Calculated properties

Formula & System & Functional & Minimum principal value of the onsite force-constant tensor Φii of the lithium atom [eV/Å²] & Intermediate principal on-site spring constant k_mid of lithium [eV/Å²] & on-site force constant of Li along the stiffest direction [eV/Å²] \\
\hline
alpha-aluminum(III) oxide & lithium atom occupying an aluminum lattice site, defect charge of -2 & r2SCAN meta-GGA & 4.5 & 6.9 & 6.9 \\